Calculated properties

Task: estimate the HSE result for the (101) surface of Cu2CoBr4 (I-42m) (14.8 Å film).
Answer: E_surf 0.07 J/m^2

Task: estimate the PET-OMAD-S (machine-learned potential) result for the (110) surface of Mg2CdN2 (I4/mmm) (6.6 Å film).
Answer: E_surf 0.64 J/m^2

Q: What does PET-MAD-S 1.6 (machine-learned potential) give for the (11-20) surface of Ta2NbWC3 (R3m) (7.7 Å film)?
A: The E_surf is 3.52 J/m^2.

Q: What does BLYP give for Ca1 Sr8 (001) (I4/mmm) (5.9 Å film)?
A: The E_surf is 0.40 J/m^2.